Computed values

Formula  Symmetry  System  Method  Result  experiment
nickel selenide  P4/nmm, #129  freestanding sheet, 3 layers  LDA  energy of cleavage 0.64 J/m^2  -
ScTaN2  P63/mmc  -  PBE  density of states within about 0.4 eV of the Fermi energy 0.039 states/eV per atom  -
alpha-titanium  P63/mmc, #194  neutral monovacancy, 36-atom cell, from the pure elements  r²SCAN  ΔEf 2.35 eV  Ti (P63/mmc): vacancy formation energy 1.27 eV
rock-salt rubidium bromide (110) surface  Fm-3m, #225  9.9 Å film  r²SCAN  electron affinity 1.25 eV  -
calcite CaCO3  R-3c  Al substituting for C, 16.7% Al  PBEsol  a 5.097 Å; c 16.77 Å; doped-site bond distance d_avg, averaged over the 3 nearest neighbours 1.699 Å; relative change in volume per atom 3.291 %  -
TiTaGe2Si2  C2, #5  -  PBE  volume per atom 15.4 Å³/atom  -
ordered Al0.25In0.75N  P-43m, #215  -  PBE+D3  computed widest band gap in the vicinity of the Fermi level 0.549 eV; computed HOMO-LUMO gap 0.549 eV  -
CoCu  C2/m  (100) surface, 12.3 Å film  PBE  vacuum work function 4.83 eV  -